{"compound": "Mo_Al substitution at the Σ5 (310)[001] STGB in Cu3Au-type Al3Sc", "system": "solute coverage of 0.95 nm⁻²", "method": "r2SCAN", "remark": "not checked against measurements", "segregation energy from the same sort of site in bulk Al3Sc (negative if bound) (most stable site) [eV]": -1.57}